With r2SCAN+rVV10, we obtain for HfZr2Se3Te3 (P3m1, trigonal) (at 1.5 GPa) a DOS within ~0.2 eV of E_F of 0.196 states/eV per atom.

With DFT-PBEsol, we obtain for Ti2CuAl (Amm2, orthorhombic) (on the lattice of Sc2CuAl) a DOS within ~0.2 eV of E_F of 1.421 states/eV per atom, an average band velocity magnitude at E_F of 1.865 10⁵ m/s, a direction-averaged Drude plasma frequency of 2.971 eV and a direction-averaged ρλ of 12.44 10⁻¹⁶ Ω m².

With HISS+SOC, we obtain for TaZn2Al (P4/mmm) a DOS within ~0.2 eV of E_F of 0.169 states/eV per atom.

Calculations on PdCuGa2 (Fm-3m, cubic) with DFT-HSE06 yield a DOS within ~0.2 eV of E_F of 0.164 states/eV per atom and an average band velocity magnitude at E_F of 14.72 10⁵ m/s.

Calculations on Ba3MgO (Pm-3m, cubic) (+2% biaxial strain in the (001) plane, other dimensions held) with DFT-HSE06 yield a DOS within ~0.2 eV of E_F of 0.792 states/eV per atom, a strain energy of 4.424 meV/atom and an average in-plane stress (σ_xx + σ_yy)/2 (tensile > 0) of 0.936 GPa.

Calculations on Sr2IrPtN2 (Pmmm, orthorhombic) with optB88-vdW yield a DOS within ~0.2 eV of E_F of 0.296 states/eV per atom.

Calculations on CGe2Si5 (R3m, rhombohedral) with GFN1-xTB (tight binding) yield a DOS within ~0.2 eV of E_F of 0.083 states/eV per atom.

With rMS-RPBEl, we obtain for NbNi2 (P6/mmm, hexagonal) a DOS within ~0.2 eV of E_F of 1.391 states/eV per atom and an average band velocity magnitude at E_F of 3.159 10⁵ m/s.